Computed values

ZrTiC₂ in P4/mmm was studied in PET-OMAD-S (machine-learned potential), where its volume equals 11 Å³ per atom. Within PBEsol, SnGaCu₆ in Pmm2 (under biaxial strain of -1.6% in the (001) plane) is found to have a volume of 13 Å³ per atom. Within CHGNet 0.3.0+D3(BJ) (machine-learned potential), Mo₂W₂SSe₇ in Cm (under biaxial strain of -1.5% in the (100) plane) is found to have a volume of 19 Å³ per atom. Within PBEsol, BiCuAuAg in P3m1 is found to have a volume of 19 Å³ per atom.